r²SCAN+rVV10 gives La2AgSe (Cmcm, No. 63) a spectral reflectance R(λ) at 450 nm of 34 %, a spectral reflectance R(λ) at 550 nm of 36 %, a spectral reflectance R(λ) at 633 nm of 45 % and a spectral reflectance R(λ) at 650 nm of 48 %.

r2SCAN meta-GGA predicts that perovskite EuPdH3 has a spectral reflectance R(λ) at 450 nm of 23 %, a spectral reflectance R(λ) at 550 nm of 23 %, a spectral reflectance R(λ) at 633 nm of 37 % and a spectral reflectance R(λ) at 650 nm of 39 %.